Calculated properties

When CrSc2Tl3S6 [C2/m, monoclinic] is calculated with r2SCAN, the Neel temperature is 11 K, the mean field temperature is 15 K, the Curie Weiss temperature is 2.9 K and the magnon bandwidth is 4.1 meV.